ZnHg3S2Te2 in Pmm2, (001)-plane biaxial strain: +2.4% / Stillinger-Weber (force field) / strain energy per atom: 5.221 meV atom⁻¹ / avg. in-plane stress (+ = tension): 1.254 GPa
V6Pb2BaO18 in C2, +4.5% shear, axes [001] and [010] / PBEsol / strain energy per atom: 1.789 meV atom⁻¹ / shear stress: 0.857 GPa
half-Heusler FeTaSb in F-43m, (111)-plane biaxial strain: +1.6% / MS1 / strain energy per atom: 8.426 meV atom⁻¹ / avg. in-plane stress (+ = tension): 4.946 GPa
Mg3SSe2 in Immm, (001)-plane biaxial strain: +2% / PET-OMat-S (machine-learned potential) / strain energy per atom: 6.489 meV atom⁻¹ / avg. in-plane stress (+ = tension): 2.576 GPa
MgPbSn2Te4 in P2/m, +3% biaxial strain in the (001) plane / PET-MAD-S 1.6 (machine-learned potential) / strain energy per atom: 10.17 meV atom⁻¹ / avg. in-plane stress (+ = tension): 1.712 GPa
Al2NP in P3m1, (0001)-plane biaxial strain: -1% / vdW-DF2 / strain energy per atom: 2.249 meV atom⁻¹ / avg. in-plane stress (+ = tension): -2.240 GPa
BiAlGaSb in Cc, +1.5% shear, axes [001] and [010] / r²SCAN / strain energy per atom: 0.685 meV atom⁻¹ / shear stress: 0.478 GPa
Al2BAs3 in P3m1, (0001)-plane biaxial strain: +3% / MACE-MPA-0 (machine-learned potential) / strain energy per atom: 17.78 meV atom⁻¹ / avg. in-plane stress (+ = tension): 4.520 GPa
ThHfCl8 in I-4m2, +1.5% (110) biaxial strain, out-of-plane dimension fixed / PET-OMat-S (machine-learned potential) / strain energy per atom: 2.526 meV atom⁻¹ / avg. in-plane stress (+ = tension): 0.995 GPa
Zn3PI3 in Pm, -1.2% uniaxial strain along [100] / r²SCAN / strain energy per atom: 0.855 meV atom⁻¹ / σ_uniaxial (tensile > 0): -0.770 GPa
Ge3Si7 in R3m, (0001)-plane biaxial strain: +0.75% / LDA / strain energy per atom: 1.484 meV atom⁻¹ / avg. in-plane stress (+ = tension): 1.505 GPa
Li3Na3TePo2 in Imm2, uniaxially strained by +2.25% along [001], zero transverse strain / PBEsol / strain energy per atom: 1.602 meV atom⁻¹ / σ_uniaxial (tensile > 0): 0.780 GPa
Al2CuPt3 in P3m1, +3.6% (0001) biaxial strain, out-of-plane dimension fixed / PET-MAD-S 1.6 (machine-learned potential) / strain energy per atom: 40.32 meV atom⁻¹ / avg. in-plane stress (+ = tension): 10.85 GPa
SnGe in P3m1, +1.5% (11-20) biaxial strain, out-of-plane dimension fixed / PBEsol / strain energy per atom: 4.974 meV atom⁻¹ / avg. in-plane stress (+ = tension): 1.817 GPa
Heusler AlCu2Ti, +1.6% (001) biaxial strain, out-of-plane dimension fixed / EAM (force field) / strain energy per atom: 2.582 meV atom⁻¹ / avg. in-plane stress (+ = tension): 1.765 GPa
MoCr2Nb2Ta in Cmmm, (010)-plane biaxial strain: -1.2% / CHGNet 0.3.0 (machine-learned potential) / strain energy per atom: 3.965 meV atom⁻¹ / avg. in-plane stress (+ = tension): -3.540 GPa
orthorhombic BaSi2, uniaxially strained by +1.5% along [001], zero transverse strain / PET-OMat-S (machine-learned potential) / strain energy per atom: 1.035 meV atom⁻¹ / σ_uniaxial (tensile > 0): 0.742 GPa
Rb4SeTe in R-3m, (11-20)-plane biaxial strain: -1.2% / PBEsol / strain energy per atom: 0.943 meV atom⁻¹ / avg. in-plane stress (+ = tension): -0.278 GPa
Zr3S2Se4 in P-3m1, +1% biaxial strain in the (0001) plane / r²SCAN+rVV10 / strain energy per atom: 2.242 meV atom⁻¹ / avg. in-plane stress (+ = tension): 1.431 GPa
SO3 in P21/c, (010)-plane biaxial strain: +3% / rVV10 / strain energy per atom: 2.018 meV atom⁻¹ / avg. in-plane stress (+ = tension): 0.724 GPa
GaB4As3PSb in P1, -2.4% axial strain in the [100] direction / SevenNet-l3i5 (machine-learned potential) / strain energy per atom: 3.219 meV atom⁻¹ / σ_uniaxial (tensile > 0): -2.757 GPa
SnGaSb in P-3m1, uniaxially strained by +3% along [1-100], zero transverse strain / HSE06 / strain energy per atom: 7.178 meV atom⁻¹ / σ_uniaxial (tensile > 0): 2.403 GPa
Al2InScN4 in R-3m, (0001)-plane biaxial strain: -2.4% / PBEsol / strain energy per atom: 21.04 meV atom⁻¹ / avg. in-plane stress (+ = tension): -14.24 GPa
ZrSc2N3 in Immm, -1% axial strain in the [010] direction / SevenNet-l3i5 (machine-learned potential) / strain energy per atom: 1.445 meV atom⁻¹ / σ_uniaxial (tensile > 0): -4.009 GPa
wurtzite InP in P63mc, uniaxially strained by +1.5% along [1-100], zero transverse strain / WC / strain energy per atom: 1.882 meV atom⁻¹ / σ_uniaxial (tensile > 0): 1.666 GPa
BeCd4Te5 in R3m, -1% axial strain in the [0001] direction / PBEsol / strain energy per atom: 0.608 meV atom⁻¹ / σ_uniaxial (tensile > 0): -0.611 GPa
In4AsSb3 in Pmm2, +2% biaxial strain in the (001) plane / LDA / strain energy per atom: 4.673 meV atom⁻¹ / avg. in-plane stress (+ = tension): 1.175 GPa
Hg2Mg2Se3Te in R3m, (11-20)-plane biaxial strain: +2% / r²SCAN / strain energy per atom: 5.327 meV atom⁻¹ / avg. in-plane stress (+ = tension): 1.443 GPa
SnInNb6 in Pm-3, -1% axial strain in the [001] direction / PET-MAD-S 1.6 (machine-learned potential) / strain energy per atom: 0.951 meV atom⁻¹ / σ_uniaxial (tensile > 0): -1.618 GPa
Ba3OS2 in P-3m1, +0.8% axial strain in the [1-100] direction / r²SCAN / strain energy per atom: 0.259 meV atom⁻¹ / σ_uniaxial (tensile > 0): 0.361 GPa
Ti6O in P-31m, +1% axial strain in the [11-20] direction / CHGNet 0.3.0 (machine-learned potential) / strain energy per atom: 0.238 meV atom⁻¹ / σ_uniaxial (tensile > 0): 0.293 GPa
ZnHg3Se4 in R3m, (11-20)-plane biaxial strain: +2% / SG4 / strain energy per atom: 5.243 meV atom⁻¹ / avg. in-plane stress (+ = tension): 1.592 GPa